Calculated properties

CuHg₂InSe₄ (#8), (20-1) face, terminated by half a plane of Hg over Cu and, on the other side, terminated by half a plane of Hg over Se by r2SCAN+rVV10 → mean specific surface energy 0.33 J m-2, mean direction-averaged surface stress (tensile positive) 0.3 N/m
As2Te2.222Se0.778 (C2/m), random alloy by r2SCAN+rVV10 → mean atomic volume 28 Å^3/atom
C6H8KN5O2 (C2/c), (10-1) surface, ending in half a plane of K over 2 H, from the bulk band edges by r2SCAN+rVV10 → E_vac − E_CBM 1.9 eV
InZr₃N₂ (#194) by r²SCAN → ΔHf -1.4 eV per atom